Task: estimate the HSE06 result for La3TiO4Cl5 (space group Pnma) (-1% (100) biaxial strain).
Answer: mean atomic volume 19.2 Å³/atom

Task: estimate the r2SCAN result for Hf3Zr2In3 (space group Immm).
Answer: mean atomic volume 21.9 Å³/atom

Q: What does PBEsol give for Sc3Pd2Cu (space group P-3m1)?
A: The mean atomic volume is 17.2 Å³/atom.

Task: estimate the PBEsol result for Cu3PSSe3 (space group Cm).
Answer: mean atomic volume 19.2 Å³/atom